{"compound": "Rb2PtO2", "space_group": "I4/mmm", "method": "r2SCAN", "first-neighbor distance r(Pt–O) [Å]": 1.84, "first-neighbor distance r(Rb–O) [Å]": 2.86}
{"compound": "SrPaMoO6", "space_group": "P-31c", "method": "r2SCAN", "first-neighbor distance r(Mo–O) [Å]": 1.97, "first-neighbor distance r(Pa–O) [Å]": 2.17, "first-neighbor distance r(Sr–O) [Å]": 2.56}
{"compound": "Rb2K2ZnSb2", "space_group": "R-3m", "method": "r2SCAN+rVV10", "first-neighbor distance r(Zn–Sb) [Å]": 2.47, "first-neighbor distance r(K–Sb) [Å]": 3.48, "first-neighbor distance r(Rb–Sb) [Å]": 3.73}
{"compound": "AgH3F4", "space_group": "R-3c", "method": "r2SCAN", "first-neighbor distance r(H–F) [Å]": 0.99, "first-neighbor distance r(Ag–F) [Å]": 2.52}